Computed values

SG4 gives Sr2Ag3Zn4Sn [C222] a DOS within ~0.4 eV of E_F of 0.452 states/eV per atom.